DFT results

the gas-phase dissociation WF5(NHtBu)⁻ → WF5 + NHtBu⁻ was studied in ωB97M-V//ωB97X-D3(BJ) (remark: not checked against measurements), where its ΔE$_{diss}$(0 K) equals 5.17 eV. gaseous LaBr3⁻ (doublet, anion of: lanthanum tribromide) was studied in ωB97X-D3(BJ), where its Hirshfeld partial charge on lanthanum equals 0.24 e, its Hirshfeld (stockholder) charge of each Br atom equals -0.41 e, its integrated spin density on the La atom (Hirshfeld partitioning) equals 0.94 and its Hirshfeld spin population per Br atom equals 0.02.